Computed values

PET-OMat-S (machine-learned potential) gives Ir$_2$NiCuAl$_4$ in Cmmm, orthorhombic (-1.2% uniaxial strain along [010]) an energy relative to the unstrained cell of 0.520 meV/atom and a uniaxial stress, positive in tension of -1.047 GPa.

PET-MAD-S 1.6 (machine-learned potential) gives ScVSi$_2$ in Pmn2$_1$, orthorhombic (-2% biaxial strain in the (001) plane) an energy relative to the unstrained cell of 11.20 meV/atom and a mean in-plane stress, positive in tension of -6.027 GPa.

PET-OMat-S (machine-learned potential) gives Ba$_2$TiSnO$_6$ in P4/mmm, tetragonal (-2.25% biaxial strain in the (001) plane) an energy relative to the unstrained cell of 13.66 meV/atom and a mean in-plane stress, positive in tension of -7.342 GPa.

DFT (LDA) gives Hg$_2$Zn$_3$SeTe$_4$ in Imm2, orthorhombic (-1.5% biaxial strain in the (001) plane) (remark: doubtful) an energy relative to the unstrained cell of 2.683 meV/atom.

MACE-MPA-0 (machine-learned potential) gives O3-LiCoO2 (biaxially strained by +1% in the (0001) plane) an energy relative to the unstrained cell of 1.829 meV/atom and a mean in-plane stress, positive in tension of 3.341 GPa.

PET-OMAD-S (machine-learned potential) predicts that NaPdPSe4 in I4/mcm (-0.5% biaxial strain in the (100) plane) has an energy relative to the unstrained cell of 0.251 meV/atom and a mean in-plane stress, positive in tension of -0.325 GPa.

PET-OMAD-S+D3(BJ) (machine-learned potential) predicts that Ti2Sn3S5Se5 in P3m1 (-1.5% biaxial strain in the (0001) plane) has an energy relative to the unstrained cell of 4.170 meV/atom and a mean in-plane stress, positive in tension of -2.181 GPa.

DFT (LDA) predicts that GeSi$_2$ in I$\bar{4}$m2, tetragonal (-1% biaxial strain in the (001) plane) has an energy relative to the unstrained cell of 2.168 meV/atom and a mean in-plane stress, positive in tension of -1.659 GPa.

SevenNet-l3i5 (machine-learned potential) predicts that alpha′-CoFe (+2% biaxial strain in the (001) plane, other dimensions held) has an energy relative to the unstrained cell of 5.396 meV/atom and a mean in-plane stress, positive in tension of 4.335 GPa.

DFT-PBE predicts that Ge$_2$N$_2$O in Cmc2$_1$, orthorhombic (+1.5% biaxial strain in the (001) plane, other dimensions held) has an energy relative to the unstrained cell of 3.442 meV/atom and a mean in-plane stress, positive in tension of 3.000 GPa.

DFT-PBE gives GeSiO$_4$ in P2$_1$, monoclinic (-3.6% biaxial strain in the (100) plane, other dimensions held) an energy relative to the unstrained cell of 7.424 meV/atom and a mean in-plane stress, positive in tension of -2.044 GPa.

PET-OMat-S (machine-learned potential) gives ScYAl$_2$O$_6$ in P$\bar{3}$m1, trigonal (-3% biaxial strain in the (0001) plane, other dimensions held) an energy relative to the unstrained cell of 27.16 meV/atom and a mean in-plane stress, positive in tension of -13.72 GPa.

SevenNet-l3i5 (machine-learned potential) predicts that MoCo$_2$Al in Fm$\bar{3}$m, cubic (-3% uniaxial strain along [001]) has an energy relative to the unstrained cell of -1.894 meV/atom and a uniaxial stress, positive in tension of 1.438 GPa.

AIREBO (force field) gives C in Fd$\bar{3}$m, cubic (-1.5% biaxial strain in the (001) plane) an energy relative to the unstrained cell of 9.903 meV/atom and a mean in-plane stress, positive in tension of -19.30 GPa.

DFT-PBEsol gives HfTi3O8 in C2/m (+2.4% biaxial strain in the (001) plane) an energy relative to the unstrained cell of 12.30 meV/atom and a mean in-plane stress, positive in tension of 7.683 GPa.

DFT-PBEsol gives In$_2$AlAs$_3$ in P3m1, trigonal (-3.6% uniaxial strain along [11-20]) an energy relative to the unstrained cell of 9.559 meV/atom and a uniaxial stress, positive in tension of -3.160 GPa.